Calculated properties

- β-Ge3N4 (space group P63/m): DFT (r2SCAN) κ_L along a at 300 K (BTE, r2SCAN) 38.96 W m⁻¹ K⁻¹, component of the lattice thermal conductivity tensor along b at 300 K (DFT-r2SCAN, BTE) 38.96 W m⁻¹ K⁻¹, lattice thermal conductivity along the c axis at 300 K (BTE, r2SCAN) 104.31 W m⁻¹ K⁻¹, cutoff MFP giving half of the total lattice thermal conductivity at 300 K by the BTE with the r2SCAN meta-GGA 92.0 nm, direction-averaged phonon thermal conductivity of the isotopically pure crystal at 300 K from the Boltzmann transport equation with r2SCAN 70.32 W m⁻¹ K⁻¹, Γ_4ph/Γ_total of heat-carrying phonons at 300 K (r2SCAN, BTE) 6.0 %